Task: estimate the r2SCAN+rVV10, against HSE06's band edges result for H_i in Cu2SiSe3 (P2_1/c).
Answer: deepest defect transition level, from the nearer of the VBM and CBM 0.68 eV, donor ionization energy 1.23 eV and energy of the defect's acceptor level (E_VBM = 0) 0.68 eV

Task: estimate the r2SCAN+rVV10, against HSE06's band edges result for Na_Cd in Cd4ZnBe3S8 (P1).
Answer: deepest defect transition level, from the nearer of the VBM and CBM 0.46 eV and dopant acceptor level above the VBM 0.46 eV

Task: estimate the r2SCAN+rVV10, against HSE06's band edges result for H_i in ordered BSe0.5S0.5 (P2/m).
Answer: deepest defect transition level, from the nearer of the VBM and CBM 1.27 eV, donor ionization energy 1.27 eV, energy of the defect's acceptor level (E_VBM = 0) 1.36 eV and H⁺ interstitial formation energy at the valence band edge 1.45 eV

Q: What does r2SCAN+rVV10, against HSE06's band edges give for Pd_Ag in Ag4Hg3Sn2Se9 (P1)?
A: The deepest defect transition level, from the nearer of the VBM and CBM is 0.44 eV, the donor ionization energy is 0.56 eV, the energy of the defect's acceptor level (E_VBM = 0) is 0.88 eV, the classical capture barrier is 0.58 eV and the acceptor-related photoluminescence band maximum ħω_max is 0.47 eV.